First-principles data

rev-vdW-DF2 gives the reaction CH2CCH* → CHCCH* + H* on Al/Ru-terminated RuAl(110) (remark: not checked against measurements) a reaction energy (each species adsorbed separately) of 0.17 eV.
r2SCAN meta-GGA predicts that a free-standing (110) slab, 5.08 nm thick, of AlIr (space group Pm-3m) (24 atomic layers, 300 K, current along [001]) (remark: not checked against measurements) has a ballistic conductance per width (Fermi level shifted by -0.2 eV) of 23.9 G₀/nm, a ballistic conductance per width (Fermi level shifted by -0.1 eV) of 24.5 G₀/nm, a ballistic conductance per width (Fermi level shifted by +0.1 eV) of 24.9 G₀/nm and a ballistic conductance per width (Fermi level shifted by +0.2 eV) of 28.3 G₀/nm.
r2SCAN+rVV10 predicts that the reaction Ge-S + H2 → Ge-H + H-S of one molecule with one Ge-S bond in glassy GeS2 (at one 2.22 Å bond picked as typical, with the attacked Ge bonded to 4 S, and the leaving S to 2 Ge at an angle of 106° to the bond, at the transition state) (remark: a learned potential made the glass) has a Bader charge of the attacked Ge of 1.42 e, a Bader charge of the leaving S of -0.69 e, a Bader charge of the molecule's attacking H of -0.25 e and a Bader charge of the transferred H of 0.20 e.
rev-vdW-DF2 predicts that cyclo[CCCHCHCH] adsorbed on Ir(100) has a shortest bond from adsorbate C to surface Ir of 2.00 Å, a longest C-C bond length within the adsorbate of 1.47 Å and a C-H bond length within the adsorbate of 1.09 Å.
HSE06 hybrid DFT gives the Br interstitial (Br_i) in rhombohedral lanthanum aluminate (in the lowest form on its migration path) (remark: rough, as the host's stress is far from linear; a rival form or path lies close; not checked against measurements) a relaxation volume (charge -1, Fermi level at the valence band top) of 34.3 Å³ and a relaxation volume (charge -1, Fermi level at the conduction band bottom) of 35.7 Å³.
RPBE at r2SCAN's lattice gives a Li–Pt defect pair (Li_i–Pt_Si) in diamond cubic silicon (space group Fd-3m) (charge -1, Cs symmetry) (remark: the ground state's spin is unsure) a bond length Li-Pt (at the defect, 64-site cell, one k-point) of 2.453 Å.
dielectric-dependent r2SCAN hybrid on r2SCAN geometries predicts that Cd substituting for Zn at a mixed (a+c) threading dislocation in ZnO (zinc oxide) (space group P6_3mc) (Burgers vector 1/3⟨11-23⟩, line along [0001], glide plane (1-100), lowest core structure found, one defect per 10.4 Å of line) (remark: the same calculation in r2SCAN missed its lab check in Si; may not be converged with the cell's size) has a binding energy to the dislocation (positive if they attract, charge 0) of 0.62 eV.
r2SCAN ΔSCF on r2SCAN+rVV10 geometries predicts that a Zr atom (in C6H18N3Zr; bonded to 3 N, and to F of the surface) of reacted Zr(NMe2)4 (split into C6H18FN3Zr (with F from the slab, with no bond to the surface) and C2H6N (on Si)) on β-Si3N4 (0001) covered by 6.0 F and 6.0 NH per square nanometre (coverage 0.67 per nm²) (remark: its lab check passed, but had no case like this; its calibration, in a metal, may not carry over; other products may be lower; less sure for a transition metal in a compound) has a core-level Zr 3d5/2 binding energy (from the vacuum level of the adsorbate-free surface, calibrated to one measured line) of 186.03 eV.
RPBE predicts that intragranular diffusion of S in bulk Ru (remark: the same calculation in r2SCAN missed its lab check) has a migration barrier of the pair of substitutional S and a vacancy on Ru sites of 1.50 eV and a migration barrier of the S interstitial or interstitialcy of 0.86 eV.
r2SCAN meta-GGA predicts that an O atom (bonded to 3 In; 3.40 Å from the defect) at an O vacancy (charge 0; the missing O was bonded to 1 In and 2 Ga; nearest metals Ga at 1.5 Å, In at 1.5 Å, Ga at 2.5 Å, Ga at 3.3 Å and In at 3.4 Å) in amorphous In-Ga oxide (In:Ga = 1:2) (remark: such values missed their lab check; a learned potential made the glass) has a quadrupole coupling C_Q of ¹⁷O of 4.76 MHz and a field-gradient asymmetry η of 0.62.
PBEsol ΔSCF on r2SCAN+rVV10 geometries predicts that an N atom (bonded to 2 C and Si, and to Ga of the surface) of intact adsorbed SiMe3(NMe2) on bare GaN(10-10) (coverage 1.01 per nm²) (remark: not checked against measurements; at best metastable, as a reacted form is lower) has a core-level N 1s binding-energy shift (relative to N bonded to 2 C and Si in gaseous SiMe3(NMe2)) of 0.96 eV.
CCSD(T)//ωB97X-D3(BJ) predicts that the gas-phase ion-pair formation e⁻ + AlMe2(NC4H8) → AlMe(NC4H8)⁺ + CH3⁻ + e⁻ (ligand: pyrrolidino) (remark: not checked against measurements) has a thermochemical threshold energy at 0 K of 9.68 eV.
LC-ωPBE-D3(BJ)/SMD//B3LYP-D4 predicts that the aqueous cleavage of the Si-O bond of Si-OH at a corner of the cage Si4O6, whose other corners bear H (a cluster model of SiO2) by F⁻ (3 further explicit waters, etchant at 1 mol/L, associative path) (remark: this method missed its lab check) has a Gibbs energy of the intermediate relative to the separated reactants (adduct, 25 °C) of 5.9 kJ/mol, a Gibbs energy of the second transition state relative to the separated reactants (Si-O breaks and H transfer, 25 °C) of 116.3 kJ/mol and a Gibbs energy of the product complex relative to the separated reactants (25 °C) of 111.6 kJ/mol.
ωB97M-V//r2SCAN+rVV10 gives the ligand transfer F* + Al(NMe2)3 → NMe2* + AlF(NMe2)2, which hands NMe2 to a top Li atom (originally bonded to 5 F) on LiF(100) (1.18 nm² cell) (remark: r2SCAN+rVV10 missed its lab check on barriers; a higher saddle may lie on the way; a lower path may exist; a surface atom is also pulled from its site; the product has a lower form; the saddle may be that of another motion) an overall barrier (largest rise from any state to a later one, desorption included) of 4.17 eV.
PBEsol ΔSCF on r2SCAN+rVV10 geometries gives a surface Hf atom (bonded to 6 O, and to N of the adsorbate; 0.9 Å below the adsorbate-free surface's top heavy atom) beside the adsorbed product of the step SiH2(NEt2)2 → SiH2(NEt2)* + NEt2* on clean monoclinic HfO2(-111) surface (coverage 0.76 per nm²) (remark: its lab check passed, but had no case like this; its calibration, in a metal, may not carry over; the product may have lower forms; less sure for a transition metal in a compound) a core-level Hf 4f7/2 binding energy (from the vacuum level of the adsorbate-free surface, calibrated to one measured line) of 21.53 eV.
LAK on r2SCAN geometries predicts that an H atom (neighbours In at 1.85 Å (which has 5 O), Ga at 1.86 Å (4 O); nearest O at 2.35 and 2.60 Å) at interstitial H (charge -1; as H on metal; nearest metals In at 1.9 Å, Ga at 1.9 Å, Zn at 2.6 Å, Ga at 2.8 Å and Zn at 3.1 Å) in a-InGaZnO (In:Ga:Zn = 1:4:1) (remark: such values missed their lab check, which had only other elements; a learned potential made the glass; usually not the lowest form at this charge; includes a lasting rearrangement of the glass) has a quadrupole coupling C_Q of ²H of 0.062 MHz and a field-gradient asymmetry η of 0.13.
rev-vdW-DF2 gives the band of the Si-O stretch of O bonded to Si and Ta (mixed with the motion of the slab's own bonds; one mode per cell) at the reacting site before the step Ta-O-H* + HfCl4 → Ta-O-HfCl3* + HCl (earlier: TaCl5 binds at O-H and loses Cl as HCl, then H2O replaces the grafted group's Cl with OH, releasing HCl (four times)) on α-cristobalite SiO2(101) slab bearing 4.9 single silanols (≡Si-OH) per square nanometer of surface (1.6 nm² cell) (remark: not checked against measurements) an infrared intensity (per cell, field normal to the surface) of 410 km/mol.
RPBE at r2SCAN's lattice predicts that a N interstitial (N_i) in cubic boron nitride (charge +1, D2d symmetry, local vibrational mode: the only one, mainly a stretch of N-N) has a harmonic wavenumber of 1669 cm-1.
r2SCAN+rVV10 predicts that a shorted PbTiO3-based FeCAP (P4mm phase, (001) orientation) with V(001) electrodes (16 cation planes thick, ending in TiO2 below and PbO above, bcc V strained to fit the film, abrupt single-domain model, at the top electrode) (remark: this method missed its lab check; the electrode is strained by up to 7.9%; carriers spilled into the film in r2SCAN+rVV10, so barriers and fields reflect a pinned band edge, not the interface; electrons in the film probably pin an interface's barrier; sensitive to the k-mesh; includes any change in the interface's bonding) has a change in the electron barrier on polarization switching (pointing away from the electrode minus toward it) of -0.06 eV.
r2SCAN meta-GGA predicts that a Zn atom (bonded to 4 O; 3.30 Å from the defect) at an O vacancy (charge 0; the missing O was bonded to 2 Ga and 2 Zn; nearest metals Ga at 1.5 Å, Ga at 1.6 Å, Zn at 2.5 Å, Zn at 2.8 Å and Zn at 3.3 Å) in a-InGaZnO (In:Ga:Zn = 1:1:4) (remark: not checked against measurements; a learned potential made the glass; includes a lasting rearrangement of the glass; with the core hole its sign may differ) has an initial-state Zn 1s binding-energy shift (relative to its element's mean in the defect-free film) of 0.44 eV and an initial-state Zn 1s binding-energy shift (relative to the same atom without the defect) of 0.01 eV.
DFT (PBEsol) gives Ru diffusion along the coincidence interface of Cu(111) with bcc Ta(110) (matched at 14:10 surface cells, rotated by 10.2°, Ta strained by 3.1% and -2.7%) (remark: the same calculation in r2SCAN missed its lab check; an idealized interface) an energy of the substitutional Ru above the most stable state of Ru there of 0.00 eV.
PBEsol ΔSCF on r2SCAN+rVV10 geometries predicts that a surface Ta atom (bonded to 3 N, and to O of the adsorbate; 0.1 Å above the adsorbate-free surface's top heavy atom) beside adsorbed atomic O on clean, distorted cubic TaN(100) surface (coverage 0.65 per nm²) (remark: its lab check passed, but had no case like this; the thin slab distorts; the surface is metastable, as it has a lower form; a lower magnetic state wasn't used; the slab is probably too thin, so it may be 0.4 eV off; its calibration, in a metal, may not carry over; a bond of the surface opens) has a core-level Ta 4f7/2 binding energy (from the Fermi level, calibrated to one measured line) of 24.00 eV.
r2SCAN ΔSCF on HSE06 geometries gives an O atom (bonded to 3 Hf at 2.04 to 2.13 Å; 2.7 Å from the defect's centre; 1.7 Å into the amorphous HfO2 from the interface) at an O vacancy with added H (charge +3; 2.7 Å into the amorphous HfO2 from the interface) in a stack of all-amorphous HfO2-on-InGaZnO4 stack (remark: atoms' shifts narrowly missed their lab check; one small model of the interface; includes a wider rearrangement of the stack; atoms move off their sites; the passivant doesn't stay bonded at the defect) a core-level O 1s binding-energy shift (relative to the same atom without the defect) of 0.63 eV.
ωB97M-V//ωB97X-D3(BJ) predicts that the vapor-phase protonolysis MeCpPtMe3 + CH3SH → Pt(CH3S)(CH3)3 + MeCpH (MeCpH: 1-methylcyclopentadiene) (remark: this method missed its lab check on activation energies; the saddle lies below the separated products; part of the path wasn't followed, so the barrier may be higher) has an activation enthalpy at 298 K (from separated reactants, singlet path) of 52.1 kJ/mol.